Simulation summary

Q: What does RPBE give for PH3 on θ = 0.25 ML O (hcp hollows, 2×2) on Ru(0001) (intact molecule, surface coverage 0.99 nm^-2) (remark: at best metastable, as a reacted form is lower in r2SCAN+rVV10)?
A: The shortest interfacial P-Ru bond, adsorbate P to substrate Ru is 2.35 angstrom.

Q: What does r2SCAN+rVV10 give for PH3 adsorbed on a bare RuAl(110) slab (intact molecule, surface coverage 1.00 nm^-2) (remark: at best metastable, as a reacted form is lower in r2SCAN+rVV10)?
A: The shortest interfacial P-Ru bond, adsorbate P to substrate Ru is 2.28 angstrom and the largest change in phosphorus-hydrogen bond length on adsorption is -0.004 angstrom.